Relaxed structures from a DFT study of interstitial Ge at the Lomer edge dislocation in Si (Fd-3m)

They can include metastable forms and reference structures, such as a clean host or a free molecule. Learned potentials proposed many of the starting structures, and made any amorphous part.

The defect in the dipole's cell (GeSi560), relaxed in r2SCAN:
561
Lattice="19.118 -19.3038 -1.9265 19.1181 19.3038 1.9234 0 0 15.3992" pbc="T T T"
Si 19.194 -17.245 -0.002
Si 21.212 -15.866 -0.002
Si 17.382 -15.841 -0.004
Si 15.889 -11.676 0
Si 19.623 -11.742 -0.002
Si 23.467 -11.739 -0.003
Si 12.113 -11.562 -0.003
Si 21.55 -10.351 -0.002
Si 25.451 -10.38 -0.003
Si 14.04 -10.295 -0.001
Si 17.781 -10.318 0
Si 8.282 -6.466 0.001
Si 12.122 -6.473 0
Si 15.842 -6.298 0.001
Si 19.549 -6.192 0
Si 23.423 -6.183 0
Si 27.385 -6.069 -0.006
Si 31.296 -6.051 -0.009
Si 10.205 -5.233 0
Si 6.5 -5.016 0
Si 13.908 -5.021 0
Si 17.603 -4.804 0.002
Si 21.425 -4.816 0.009
Si 25.335 -4.779 -0.001
Si 33.345 -4.734 -0.007
Si 29.346 -4.603 -0.017
Si 9.024 -1.234 0
Si 11.409 -1.237 0.001
Si 23.455 -1.139 0.012
Si 5.419 -0.761 0
Si 1.547 -0.703 -0.001
Si 15.029 -0.742 0.001
Si 35.916 -0.662 -0.006
Si 19.006 -0.627 0.002
Si 31.982 -0.552 -0.012
Si 25.252 -0.051 0.929
Si 18.848 -18.589 1.922
Si 17.57 -14.485 1.922
Si 21.389 -14.497 1.923
Si 19.524 -13.109 1.923
Si 23.392 -13.14 1.922
Si 15.821 -12.985 1.928
Si 10.188 -9.019 1.924
Si 14.05 -9.007 1.923
Si 17.786 -8.981 1.924
Si 21.555 -8.961 1.923
Si 25.457 -8.949 1.923
Si 29.324 -8.942 1.922
Si 12.122 -7.751 1.924
Si 8.265 -7.742 1.924
Si 15.898 -7.618 1.923
Si 19.634 -7.563 1.925
Si 23.48 -7.584 1.926
Si 27.393 -7.508 1.924
Si 10.211 -3.986 1.923
Si 6.597 -3.713 1.924
Si 13.826 -3.715 1.923
Si 21.235 -3.47 1.95
Si 17.437 -3.423 1.911
Si 33.479 -3.338 1.919
Si 29.397 -3.187 1.946
Si 8.522 -2.471 1.922
Si 11.902 -2.472 1.925
Si 4.997 -2.093 1.925
Si 15.428 -2.089 1.923
Si 19.265 -2.014 1.92
Si 35.579 -2.013 1.92
Si 31.59 -1.895 1.922
Si 7.939 1.897 1.924
Si 12.444 1.899 1.924
Si 3.937 2.023 1.924
Si 16.432 2.044 1.929
Si 23.861 2.083 1.921
Si 34.511 2.104 1.919
Ge 27.554 2.387 1.887
Si 31.003 2.506 1.937
Si 10.19 3.109 1.923
Si 6.042 3.342 1.924
Si 14.327 3.355 1.925
Si 25.569 3.631 1.871
Si 32.926 3.741 1.932
Si 29.266 3.968 1.912
Si 8.258 7.475 1.923
Si 12.129 7.482 1.924
Si 16.018 7.602 1.929
Si 19.851 7.608 1.932
Si 23.601 7.636 1.927
Si 27.357 7.73 1.925
Si 10.196 8.917 1.922
Si 14.044 8.951 1.924
Si 17.934 8.994 1.927
Si 21.715 9.004 1.927
Si 25.449 9.016 1.924
Si 29.294 8.998 1.924
Si 23.688 13.004 1.924
Si 16.116 13.15 1.922
Si 19.982 13.122 1.924
Si 18.118 14.509 1.922
Si 21.936 14.497 1.924
Si 25.252 -3.438 1.977
Si 23.155 -2.17 2.046
Si 27.189 -2.004 1.976
Si 20.173 2.258 2.024
Si 18.183 3.558 1.97
Si 22.007 3.634 2.001
Si 19.193 -17.246 3.847
Si 21.211 -15.867 3.847
Si 17.382 -15.84 3.847
Si 19.623 -11.742 3.848
Si 23.466 -11.739 3.848
Si 12.113 -11.562 3.844
Si 21.549 -10.352 3.848
Si 25.45 -10.381 3.848
Si 14.04 -10.295 3.846
Si 8.283 -6.465 3.848
Si 15.841 -6.295 3.843
Si 10.204 -5.232 3.848
Si 6.501 -5.014 3.849
Si 13.904 -5.023 3.849
Si 17.6 -4.796 3.84
Si 33.341 -4.73 3.846
Si 9.013 -1.24 3.849
Si 5.416 -0.761 3.85
Si 14.986 -0.76 3.848
Si 1.542 -0.703 3.849
Si 22.713 -0.664 3.848
Si 35.903 -0.66 3.845
Si 26.654 -0.558 3.823
Si 31.964 -0.54 3.846
Si 7.55 0.546 3.849
Si 12.848 0.549 3.848
Si 3.606 0.67 3.849
Si 16.786 0.683 3.848
Si 20.64 0.758 3.833
Si 24.499 0.777 3.826
Si 34.094 0.771 3.845
Si 30.499 1.243 3.843
Si 10.19 4.57 3.849
Si 6.166 4.738 3.849
Si 25.545 4.958 3.815
Si 29.281 5.221 3.835
Si 8.229 6.029 3.848
Si 12.147 6.037 3.85
Si 27.338 6.423 3.83
Si 31.207 6.462 3.842
Si 25.458 10.301 3.848
Si 23.617 11.692 3.849
Si 12.136 11.816 3.848
Si 16.032 11.754 3.849
Si 18.301 15.877 3.847
Si 22.127 15.853 3.848
Si 20.317 17.258 3.847
Si 15.89 -11.674 3.851
Si 17.781 -10.316 3.85
Si 12.118 -6.477 3.851
Si 19.533 -6.206 3.857
Si 23.412 -6.19 3.856
Si 27.39 -6.088 3.867
Si 31.298 -6.054 3.855
Si 21.403 -4.835 3.869
Si 25.343 -4.813 3.885
Si 29.347 -4.618 3.868
Si 11.394 -1.241 3.85
Si 18.858 -0.691 3.851
Si 28.119 1.214 3.873
Si 14.206 4.752 3.853
Si 18.051 4.889 3.894
Si 21.86 4.933 3.918
Si 33.011 5.036 3.854
Si 16.065 6.22 3.869
Si 19.914 6.276 3.881
Si 23.672 6.337 3.862
Si 21.723 10.338 3.852
Si 14.058 10.378 3.85
Si 17.948 10.376 3.853
Si 19.879 11.758 3.85
Si 18.846 -18.589 5.772
Si 17.571 -14.485 5.772
Si 21.389 -14.498 5.772
Si 19.524 -13.109 5.772
Si 23.392 -13.143 5.771
Si 15.818 -12.99 5.774
Si 10.179 -9.036 5.776
Si 14.047 -9.008 5.771
Si 17.779 -8.984 5.777
Si 21.548 -8.965 5.775
Si 25.452 -8.952 5.775
Si 29.324 -8.948 5.779
Si 12.113 -7.761 5.774
Si 8.272 -7.736 5.775
Si 15.895 -7.615 5.77
Si 19.625 -7.569 5.781
Si 23.472 -7.588 5.778
Si 27.392 -7.519 5.785
Si 10.201 -3.989 5.775
Si 6.59 -3.715 5.775
Si 13.811 -3.721 5.775
Si 17.399 -3.451 5.773
Si 21.219 -3.442 5.778
Si 25.171 -3.361 5.77
Si 33.461 -3.332 5.77
Si 29.314 -3.117 5.765
Si 8.514 -2.473 5.774
Si 11.89 -2.475 5.775
Si 4.992 -2.093 5.775
Si 15.407 -2.095 5.774
Si 19.209 -2.043 5.774
Si 23.055 -2.024 5.771
Si 35.568 -2.012 5.77
Si 27.049 -1.9 5.763
Si 31.564 -1.891 5.768
Si 7.94 1.895 5.774
Si 12.451 1.896 5.774
Si 3.936 2.023 5.774
Si 16.447 2.031 5.776
Si 20.297 2.08 5.775
Si 24.047 2.097 5.778
Si 34.512 2.104 5.77
Si 27.598 2.468 5.774
Si 30.986 2.479 5.769
Si 10.194 3.108 5.773
Si 6.042 3.34 5.773
Si 14.341 3.348 5.774
Si 18.274 3.462 5.776
Si 22.088 3.505 5.785
Si 25.664 3.701 5.773
Si 32.911 3.725 5.771
Si 29.288 3.985 5.768
Si 8.258 7.474 5.774
Si 12.129 7.482 5.775
Si 16.016 7.607 5.79
Si 19.849 7.622 5.798
Si 23.616 7.647 5.784
Si 27.354 7.717 5.758
Si 10.195 8.917 5.775
Si 14.041 8.954 5.781
Si 17.93 9.001 5.787
Si 21.722 9.006 5.779
Si 25.461 9.025 5.778
Si 29.29 8.991 5.765
Si 23.69 13.006 5.773
Si 19.983 13.125 5.774
Si 16.112 13.157 5.771
Si 18.118 14.51 5.773
Si 21.936 14.499 5.773
Si 19.193 -17.246 7.697
Si 21.211 -15.867 7.697
Si 17.383 -15.84 7.697
Si 15.889 -11.673 7.696
Si 19.62 -11.744 7.698
Si 23.464 -11.743 7.696
Si 12.115 -11.56 7.703
Si 21.546 -10.357 7.697
Si 25.448 -10.388 7.695
Si 14.042 -10.29 7.702
Si 17.779 -10.316 7.701
Si 8.28 -6.465 7.702
Si 12.113 -6.479 7.698
Si 15.831 -6.306 7.7
Si 19.532 -6.196 7.701
Si 23.399 -6.179 7.698
Si 27.358 -6.051 7.692
Si 31.276 -6.033 7.693
Si 10.201 -5.233 7.701
Si 6.498 -5.015 7.701
Si 13.898 -5.027 7.699
Si 17.584 -4.81 7.7
Si 21.399 -4.813 7.703
Si 25.292 -4.755 7.692
Si 33.332 -4.727 7.695
Si 29.313 -4.577 7.689
Si 9.01 -1.241 7.7
Si 11.392 -1.242 7.7
Si 5.414 -0.761 7.7
Si 14.983 -0.762 7.7
Si 1.54 -0.703 7.699
Si 18.856 -0.7 7.702
Si 22.717 -0.674 7.702
Si 35.899 -0.659 7.694
Si 26.647 -0.546 7.691
Si 31.953 -0.539 7.693
Si 7.549 0.545 7.699
Si 12.848 0.547 7.699
Si 3.604 0.67 7.699
Si 16.788 0.675 7.7
Si 20.658 0.727 7.7
Si 24.509 0.771 7.709
Si 34.089 0.771 7.694
Si 28.107 1.241 7.698
Si 30.49 1.247 7.695
Si 10.194 4.567 7.698
Si 6.167 4.736 7.698
Si 14.217 4.744 7.698
Si 18.101 4.829 7.699
Si 21.905 4.85 7.703
Si 25.589 5.013 7.699
Si 33.006 5.026 7.696
Si 29.297 5.235 7.695
Si 8.231 6.025 7.697
Si 12.156 6.03 7.696
Si 16.099 6.184 7.697
Si 19.955 6.231 7.703
Si 23.675 6.323 7.702
Si 27.372 6.463 7.7
Si 31.22 6.472 7.697
Si 21.73 10.341 7.701
Si 25.468 10.311 7.699
Si 14.052 10.386 7.701
Si 17.939 10.396 7.698
Si 23.622 11.696 7.699
Si 12.133 11.816 7.704
Si 16.023 11.766 7.697
Si 19.882 11.761 7.7
Si 18.293 15.88 7.697
Si 22.122 15.854 7.698
Si 20.311 17.259 7.697
Si 18.848 -18.589 9.622
Si 17.57 -14.484 9.622
Si 21.388 -14.498 9.622
Si 19.524 -13.109 9.623
Si 23.391 -13.142 9.622
Si 15.823 -12.982 9.619
Si 10.188 -9.019 9.629
Si 14.052 -9.003 9.628
Si 17.784 -8.979 9.627
Si 21.549 -8.965 9.62
Si 25.454 -8.954 9.615
Si 29.329 -8.954 9.606
Si 8.266 -7.74 9.628
Si 12.122 -7.75 9.628
Si 15.899 -7.612 9.631
Si 19.632 -7.56 9.628
Si 23.473 -7.59 9.615
Si 27.397 -7.526 9.596
Si 10.202 -3.988 9.626
Si 6.591 -3.715 9.626
Si 13.811 -3.723 9.625
Si 17.4 -3.452 9.628
Si 21.22 -3.444 9.63
Si 25.173 -3.365 9.618
Si 33.462 -3.332 9.619
Si 29.317 -3.12 9.613
Si 8.514 -2.473 9.626
Si 11.891 -2.474 9.626
Si 4.992 -2.093 9.625
Si 15.408 -2.097 9.626
Si 19.21 -2.044 9.629
Si 23.058 -2.033 9.626
Si 35.568 -2.012 9.619
Si 27.048 -1.9 9.612
Si 31.564 -1.891 9.616
Si 7.94 1.895 9.624
Si 12.452 1.896 9.624
Si 3.936 2.022 9.624
Si 16.45 2.03 9.625
Si 20.303 2.073 9.63
Si 24.084 2.102 9.642
Si 34.513 2.104 9.618
Si 27.606 2.473 9.621
Si 30.989 2.481 9.62
Si 10.195 3.107 9.623
Si 6.043 3.34 9.623
Si 14.342 3.348 9.624
Si 18.278 3.461 9.623
Si 22.099 3.493 9.621
Si 25.683 3.717 9.636
Si 32.913 3.725 9.62
Si 29.295 3.99 9.623
Si 8.258 7.469 9.621
Si 12.135 7.472 9.619
Si 16.019 7.604 9.604
Si 19.846 7.63 9.598
Si 23.624 7.642 9.623
Si 27.354 7.716 9.643
Si 10.202 8.901 9.618
Si 14.047 8.945 9.611
Si 17.928 9.005 9.609
Si 21.727 9.002 9.623
Si 25.463 9.026 9.621
Si 29.29 8.991 9.634
Si 23.687 13.006 9.624
Si 19.978 13.127 9.623
Si 16.106 13.159 9.623
Si 18.112 14.512 9.622
Si 21.934 14.499 9.624
Si 19.192 -17.245 11.546
Si 21.211 -15.867 11.547
Si 17.379 -15.841 11.547
Si 15.889 -11.676 11.549
Si 19.623 -11.742 11.548
Si 23.466 -11.74 11.546
Si 21.549 -10.351 11.548
Si 25.45 -10.382 11.544
Si 23.417 -6.193 11.538
Si 27.402 -6.1 11.512
Si 31.307 -6.067 11.52
Si 25.355 -4.832 11.489
Si 33.346 -4.737 11.538
Si 29.36 -4.633 11.5
Si 5.416 -0.761 11.55
Si 1.541 -0.703 11.549
Si 35.902 -0.66 11.544
Si 26.675 -0.559 11.548
Si 31.961 -0.539 11.539
Si 7.551 0.546 11.549
Si 3.606 0.67 11.549
Si 34.093 0.772 11.542
Si 28.117 1.237 11.539
Si 30.499 1.248 11.547
Si 10.19 4.567 11.548
Si 6.166 4.736 11.548
Si 14.207 4.749 11.545
Si 18.049 4.89 11.502
Si 21.852 4.949 11.465
Si 33.013 5.04 11.536
Si 8.229 6.026 11.547
Si 12.148 6.032 11.547
Si 16.064 6.219 11.526
Si 19.907 6.286 11.513
Si 23.683 6.329 11.547
Si 21.724 10.34 11.546
Si 14.063 10.371 11.535
Si 17.947 10.378 11.543
Si 23.618 11.694 11.549
Si 12.143 11.803 11.528
Si 16.032 11.754 11.542
Si 19.879 11.759 11.545
Si 18.293 15.879 11.547
Si 22.122 15.854 11.549
Si 20.311 17.258 11.547
Si 12.116 -11.558 11.551
Si 14.043 -10.293 11.55
Si 17.781 -10.317 11.551
Si 8.282 -6.465 11.552
Si 12.122 -6.471 11.553
Si 15.846 -6.292 11.559
Si 19.548 -6.191 11.555
Si 10.204 -5.233 11.552
Si 6.501 -5.015 11.552
Si 13.909 -5.019 11.554
Si 17.606 -4.794 11.563
Si 21.422 -4.813 11.556
Si 9.014 -1.24 11.55
Si 11.396 -1.241 11.551
Si 14.987 -0.762 11.552
Si 18.857 -0.698 11.555
Si 22.728 -0.685 11.559
Si 12.849 0.549 11.551
Si 16.786 0.681 11.553
Si 20.638 0.749 11.575
Si 24.493 0.773 11.584
Si 25.559 4.945 11.61
Si 29.284 5.225 11.557
Si 27.34 6.426 11.574
Si 31.21 6.465 11.552
Si 25.459 10.303 11.551
Si 27.208 -2.045 13.349
Si 25.296 -3.473 13.399
Si 29.4 -3.197 13.41
Si 23.253 -2.172 13.357
Si 23.796 2.15 13.44
Si 20.148 2.255 13.373
Si 31.003 2.516 13.447
Si 18.167 3.561 13.427
Si 21.966 3.65 13.372
Si 18.855 -18.589 13.471
Si 17.569 -14.484 13.472
Si 21.389 -14.497 13.472
Si 19.524 -13.109 13.472
Si 23.391 -13.14 13.471
Si 15.818 -12.988 13.474
Si 10.187 -9.02 13.477
Si 14.051 -9.006 13.475
Si 17.786 -8.981 13.476
Si 21.556 -8.961 13.473
Si 25.458 -8.949 13.469
Si 29.325 -8.944 13.467
Si 12.121 -7.752 13.476
Si 8.264 -7.742 13.476
Si 15.898 -7.617 13.477
Si 19.635 -7.563 13.476
Si 23.481 -7.583 13.471
Si 27.393 -7.51 13.463
Si 10.214 -3.986 13.476
Si 6.598 -3.713 13.476
Si 13.834 -3.711 13.479
Si 17.452 -3.422 13.493
Si 21.291 -3.435 13.486
Si 33.481 -3.341 13.465
Si 8.524 -2.472 13.477
Si 11.906 -2.471 13.476
Si 4.998 -2.093 13.475
Si 15.439 -2.087 13.48
Si 19.286 -2.014 13.489
Si 35.579 -2.015 13.468
Si 31.591 -1.902 13.456
Si 7.938 1.896 13.474
Si 12.441 1.898 13.475
Si 3.936 2.023 13.474
Si 16.424 2.041 13.472
Si 34.507 2.106 13.468
Si 27.578 2.405 13.49
Si 10.188 3.108 13.474
Si 6.041 3.341 13.473
Si 14.324 3.353 13.474
Si 32.926 3.748 13.458
Si 29.248 3.965 13.477
Si 8.257 7.474 13.471
Si 12.129 7.481 13.469
Si 16.019 7.6 13.466
Si 19.849 7.612 13.465
Si 23.601 7.641 13.471
Si 27.359 7.73 13.48
Si 10.195 8.916 13.467
Si 14.045 8.949 13.467
Si 17.932 8.995 13.469
Si 21.714 9.006 13.47
Si 25.451 9.018 13.475
Si 29.295 8.999 13.476
Si 23.689 13.005 13.474
Si 16.117 13.15 13.469
Si 19.982 13.122 13.472
Si 18.119 14.508 13.471
Si 21.936 14.497 13.473
Si 25.597 3.596 13.558
Si 27.153 -0.805 15.309
Si 7.553 0.546 15.399
Si 12.868 0.555 15.399
Si 3.61 0.67 15.399
Si 16.846 0.702 15.401
Si 34.106 0.764 15.392
Si 22.887 1.079 15.352
Si 20.494 1.164 15.396
Si 28.272 1.175 15.359
Si 30.609 1.295 15.385
Si 10.189 4.57 15.398
Si 6.166 4.738 15.398
Si 14.204 4.752 15.399
Si 18.059 4.872 15.399
Si 21.856 4.885 15.393
Si 25.556 5.005 15.402
Si 33.007 5.031 15.397
Si 29.286 5.223 15.396
Si 8.228 6.03 15.397
Si 12.146 6.038 15.397
Si 16.071 6.212 15.398
Si 19.924 6.259 15.396
Si 23.649 6.328 15.395
Si 27.357 6.446 15.403
Si 31.21 6.464 15.395
Si 21.722 10.336 15.399
Si 25.457 10.302 15.4
Si 14.058 10.376 15.393
Si 17.947 10.375 15.397
Si 23.615 11.692 15.399
Si 12.138 11.813 15.388
Si 16.032 11.753 15.395
Si 19.879 11.758 15.398
Si 18.302 15.876 15.396
Si 22.128 15.852 15.398
Si 20.317 17.257 15.397
